| Crystal | Space group | Method | Volume [Å³ per atom] |
|---|---|---|---|
| hexagonal V$_3$Rh$_5$Pd | No. 193 | r²SCAN | 14 |